Simulation summary

DFT (r2SCAN) gives Cs2Ga3(As3O10)(AsO4)2 in C2/c a distance to the convex hull of 0.0 meV atom⁻¹, a cohesive energy E_c of 4.36 eV/atom and a ρ of 4.37 g/cm^3. In experiments on Cs2Ga3(As3O10)(AsO4)2 (monoclinic), the density is 4.384 g/cm³ (single crystal, calculated from X-ray cell).